Calculated properties

According to r2SCAN+rVV10, wurtzite AlN with Zn on 16.7% of the cation sites and Hf on 16.7% of the cation sites ((0001) film at -1% biaxial strain, one quasi-random Al32Zn8Hf8N48 cell) has an effective number of nearest neighbors of N of 3.8 and an average bond length of N of 1.927 Å.
According to r²SCAN, an O atom (bonded to 1 In and 2 Ga; 2.76 Å from the defect) at an O vacancy holding two H (charge +2; as one H on metal and a hydroxyl; the missing O was bonded to 1 In and 2 Ga; nearest metals Ga at 1.6 Å, Ga at 2.0 Å, In at 2.6 Å, Ga at 3.2 Å and Ga at 3.3 Å) in amorphous In-Ga-Zn oxide (In:Ga:Zn = 1:4:1) (remark: such values missed their lab check; a learned potential made the glass) has an electric quadrupole coupling constant C_Q of the O-17 nucleus of 5.28 MHz and an EFG asymmetry parameter η of 0.24.
According to r2SCAN+rVV10//rev-vdW-DF2, an adlayer of atomic Si on Ru/Si-terminated CsCl-type RuSi(110) (simulation cell of 0.97 nm² in the surface plane) (remark: not checked against measurements; lies above a mixture of thinner and denser layers in rev-vdW-DF2) has an average formation energy per adsorbed species at 4.1 per square nanometre, relative to SiH4 and H2 in the gas phase of -0.26 eV, an average formation energy per adsorbed species at 6.2 per square nanometre, relative to SiH4 and H2 in the gas phase of -0.24 eV and an average formation energy per adsorbed species at 8.2 per square nanometre, relative to SiH4 and H2 in the gas phase of -0.27 eV.
At the rev-vdW-DF2 level, a (210) slab of trimolybdenum silicide (Mo3Si) in Pm-3n (outer planes as cut: Mo4Si/Mo/Si/Mo at depths of 0.0/0.5/1.1/1.6 Å) (remark: not checked against measurements) shows a WF of 4.67 eV.
According to harmonic transition-state theory on optB88-vdW//rev-vdW-DF2, the reaction MoO* → Mo* + O* on Mo/N-terminated β-Mo2N(001) (remark: the same calculation in rev-vdW-DF2 missed its lab check on barriers; the saddle has no imaginary mode on a rigid slab) has a log10 of the forward rate constant in s⁻¹ at 200 °C of 1.2, a log10 of the forward rate constant in s⁻¹ at 300 °C of 3.3, a log10 of the forward rate constant in s⁻¹ at 400 °C of 4.8 and a log10 of the backward rate constant in site⁻¹ s⁻¹ at 300 °C and unit coverages of 9.4.
At the HSE06 level, interstitial carbon (C_i) in β-silicon nitride (charge +3, spin 1/2, about Cs symmetry, nucleus: N with 1 C at 1.43 Å and 3 Si at 1.86 to 1.89 Å, 1.43 Å from the atom with the most spin, mean of 2 alike) shows a Np↑ − Np↓ in the atom's PAW sphere of 0.022 electrons.
At the transition-state theory on r2SCAN+rVV10 level, the etch step (*O)3SiBr + HCl(g) → (*O)2SiBrCl + *OH (HCl breaking the Si-O back bond) on hydroxylated α-cristobalite SiO2(101) (4.9 OH/nm², single silanols) (periodic slab with a lateral area of 1.63 nm²) (remark: this method missed its lab check on barriers) shows a log₁₀ of the barrier-crossing rate (s⁻¹ per free site) from the gas phase at 25 °C and 1 Torr of -23.1, a log₁₀ of the barrier-crossing rate (s⁻¹ per free site) from the gas phase at 250 °C and 1 Torr of -12.4, a log₁₀ of the barrier-crossing rate (s⁻¹ per free site) from the gas phase at 600 °C and 1 Torr of -6.6, a base-10 logarithm of the first-order rate constant in s⁻¹ for reaction of the adsorbed reactant at 25 °C of -18.4, a base-10 logarithm of the first-order rate constant in s⁻¹ for reaction of the adsorbed reactant at 250 °C of -5.5 and a base-10 logarithm of the first-order rate constant in s⁻¹ for reaction of the adsorbed reactant at 600 °C of 1.4.
At the r2SCAN+rVV10 level, Hf(NEt2)4 adsorbed on Si(100)-(2×1), with one H on each dimer atom (associative (non-dissociative) adsorption at 0.42 nm⁻²) shows a d_min(Hf_ads···H_surf), nonbonded of 3.58 Å, a largest Δr(C–H) upon adsorption of -0.013 Å and a largest Δr(Hf–N) upon adsorption of -0.012 Å.
According to r2SCAN + Boltzmann transport with a constant mean free path, NaAlGe in P4/nmm (geometry optimized at the r²SCAN level) (remark: this method missed its lab check; so anisotropic that a polycrystal's value can lie far from the mean) has an apparent carrier density 1/(e·abs(⟨RH⟩)) at 295 K of 0.0320 ×10²² cm⁻³ and a ratio of Hall mobility to mean free path (in nm) at 295 K of 19.0 cm² V⁻¹ s⁻¹.
According to ωB97M-V without VV10//ωB97X-D3(BJ), gaseous Hdmae (name: 2-dimethylaminoethanol) has an electric dipole moment of 2.62 D and an isotropic static electronic polarizability of 10.0 Å3.
At the harmonic transition-state theory on rev-vdW-DF2 level, the reaction Mo((CH3)3CN)2(N(CH3)2)2* → Mo(CH3C(CH2)(CH3)N)((CH3)3CN)(N(CH3)2)2* + H* on Mo(110) precovered with 11.4 Si per nm² (simulation cell of 1.75 nm² in the surface plane) (remark: this method missed its lab check on clean surfaces' barriers; the surface itself rearranges; may be too fast, as any rise to the separated fragments isn't counted) shows a log10 of the forward rate constant in s⁻¹ at 200 °C of -0.6, a log10 of the forward rate constant in s⁻¹ at 300 °C of 1.8 and a log10 of the forward rate constant in s⁻¹ at 400 °C of 3.4.
At the PBEsol level, the band of the bend of OH bonded to Ga (the higher in wavenumber of 2 such; one mode per cell) on amorphous InGaZnO4 with 6.9 OH per nm² (1.2 nm² cell) (remark: not checked against measurements; one small patch, and a learned potential made the glass) shows an absolute IR intensity A per cell (E-field perpendicular to the surface) of 22 km/mol.
According to LC-ωPBE-D3(BJ)/SMD//B3LYP-D4, the aqueous cleavage of the Sn-O bond of Sn(OH)3-OSn(OH)2CH3 (a cluster model of a tin-oxo resist) by F⁻ (3 further explicit waters, etchant at 1 mol/L, a path on which the metal first binds the new group) (remark: this method missed its lab check; the change with temperature is unreliable; the metal has fewer neighbors than in many solids, so may react far more easily than its film; the metal may hold too few waters; ωB97M-V's barriers on metals are below measured ones; forms with a further bridge, which can be much lower, were left out) has a log10 of the reaction rate per bond in 1/s from the Eyring equation at 80 °C with 1 M etchant of 5.4.
According to harmonic transition-state theory on r2SCAN+rVV10//rev-vdW-DF2, NiHCl(ads) → NiCl(ads) + H(ads) on the Ni(111) surface (remark: the same calculation in rev-vdW-DF2 missed its lab check on barriers) has a log10 of the forward rate constant in s⁻¹ at 200 °C of 10.4, a log10 of the forward rate constant in s⁻¹ at 300 °C of 10.9, a log10 of the forward rate constant in s⁻¹ at 400 °C of 11.3 and a log10 of the backward rate constant in site⁻¹ s⁻¹ at 300 °C and unit coverages of 12.6.
According to ωB97M-V//PBE0-D3(BJ), gaseous WF3 has a ground-state spin multiplicity of 4.
According to r2SCAN+rVV10, a free-standing (100) film of 6 cation layers cut from polar orthorhombic (Pca21) HfO2 (polar axis c, with 1 × (O replaced by 2 Cl) on each face per 25 Å² cell) (remark: not checked against measurements) has an in-plane surface stress τ in the direction of the 5.01 Å cell vector (positive in tension) of -2.89 N/m, a transverse surface stress (90° to the 5.01 Å cell axis, tensile > 0) of -4.95 N/m and a shear surface stress along the 5.01 Å cell edge (absolute value) of 1.74 N/m.
At the r2SCAN ΔSCF on r2SCAN+rVV10 geometries level, a P atom (in PH2; bonded to 2 H, and to 3 Ru of the surface) of reacted PH3 (split into PH2 (on Ru) and H (on Ru)) on (0001) face of ruthenium with 25% of its hcp hollows filled by oxygen in a 2×2 superstructure (coverage = 0.99/nm2) (remark: its lab check passed, but had no case like this; other products may be lower) shows a P 2p3/2 binding energy (referenced to the Fermi level, calibrated to one measured line) of 129.50 eV.
According to PBEsol on r2SCAN+rVV10 geometries, Y(Hf) substitutional point defect at the 180° domain wall with (010) wall plane in FE orthorhombic Pca2_1 Hf0.5Zr0.5O2 (with the tetragonal pattern kept and the polar layers in register, cations ordered in planes that alternate along c, at -2% biaxial strain across the polar axis, charge -1, defect at (0, 0, 0) of the non-polar parent's cell, one defect per 53 Å² of wall) (remark: not checked against measurements; the periodic cell distorts the wall's potential step; uncorrected for its images' field, which can attract the wall) has an abs(ΔE) between the two domains of 0.021 eV.
According to ωB97M-V/SMD//B3LYP-D4, the second transition state of Ge-O bond breaking during aqueous etching of GeO2 with HCl (modeled by the Ge(OH)F2-OGe(OH)3 cluster) (3 further explicit waters, etchant at 1 mol/L, its parts already together, associative path; at this point: Ge-O forms and H transfer) has a bond order (Wiberg) of the Ge–O linkage to the departing fragment of 0.69, a net atomic charge of the germanium centre from intrinsic atomic orbitals of 1.65 e, an intrinsic atomic orbital (IAO) charge of the departing oxygen of -0.93 e and a WBI of the forming Ge–O bond of 0.08.
According to ωB97M-V//ωB97X-D3(BJ), gaseous SnH2Br2 (name: dibromodihydridotin) (remark: not checked against measurements) has a vertical ionisation energy (VIE) of 10.60 eV, an adiabatic ionization energy of 9.93 eV, a vertical electron affinity of 0.00 eV, an adiabatic electron affinity Eea of 1.57 eV and a vertical electron detachment energy of the anion of 3.07 eV.
At the r2SCAN+rVV10 level, (Y, Ga)-codoped ZrO2 in the antipolar Pbca structure (3.12% and 3.12% cation substitution, respectively, with compensating vacancies at 1.56% of O sites) (fully relaxed, single Zr30YGaO63 SQS) (remark: not checked against measurements) shows an energy relative to the polar orthorhombic Pca2_1 phase of -11.4 meV per formula unit.
According to B2GP-PLYP-D3(BJ)//ωB97X-D3(BJ), dissociative electron capture by gaseous MoOCl4 to give MoCl4⁻ and atomic oxygen (remark: not checked against measurements) has a 0 K thermochemical threshold energy of 2.40 eV.
According to HSE06-D3(BJ)//r2SCAN+rVV10, the reaction O-H* + SiMe3(NMe2) → O-SiMe3* + HNMe2 (first ligand exchange) on hydroxylated bixbyite In2O3(111), OH_br density = 3.4 nm⁻² (br = bridging) (1.78 nm² slab cell) (remark: not checked against measurements) has an E_ads of the unreacted molecule (negative = bound) of -1.06 eV, an E_rxn (separated products vs. separated reactants) of -0.37 eV, a reaction energy at the most stable site found, from separated reactants to separated products of -1.17 eV, an energy of reaction from isolated reactants to adsorbed products, before any product desorbs of -0.95 eV and a desorption energy of the gas-phase product of 0.58 eV.
According to HSE06 on r2SCAN+rVV10 geometries, P42/nmc-phase HfO2 whose cation sites are 3.12% Ta and whose anion sites are 1.56% N (fully relaxed, single Hf31TaO63N SQS) (remark: not checked against measurements; the tetragonal cell is distorted, and is tetragonal only on average) has an offset of the highest occupied level from that of the polar Pca2_1 phase, aligned at the anions of -0.24 eV and an E_CBM − E_CBM(polar Pca21 phase), aligned at the anions of 0.14 eV.